Computed values

[r²SCAN + spin-orbit coupling] NaSi₃As₃ (Pbam): valence spin splitting = 0.00 meV, valence spin splitting coefficient α = 0.00 eV Å, conduction spin splitting = 0.00 meV, conduction spin splitting coefficient α = 0.00 eV Å
[hybrid DFT (HSE06)] CH₃NH₃F (R3m): calculated least direct gap = 8.46 eV, calculated band gap with spin-orbit coupling = 8.03 eV